Computed values

rev-vdW-DF2 gives the O_Rh substitutional defect in the outermost plane of the stepped Rh(211) facet (O moves off-site on relaxation) a z(O) − z(top atoms of clean surface) of 0.88 angstrom, an O off-centering distance of 2.13 angstrom, a closest oxygen–rhodium contact distance of 1.87 angstrom, an O Bader charge of -0.70 e and a max. host atom displacement of 0.13 angstrom. rev-vdW-DF2 predicts that subsurface O interstitial at the Si-terminated C54 TiSi2(111) surface (axes a < b < c, the most weakly bound atom of an adsorbed layer of 4.4 O atoms/nm² (3 per cell), with the others left on the surface, most stable site 2.15 to 4.3 Å deep) (remark: the clean surface is partly reconstructed) has a z(O) − z(top atoms of clean surface) of -3.36 angstrom, a closest oxygen–silicon contact distance of 1.78 angstrom, a closest oxygen–titanium contact distance of 2.02 angstrom, a shortest distance from this oxygen atom to another oxygen atom of the layer of 5.00 angstrom and an O Bader charge of -1.60 e.